Calculated properties

At the MACE-MPA-0 (machine-learned potential) level, In4SbAs3 in P-43m, No. 215 shows a formation energy of -0.20 eV/atom.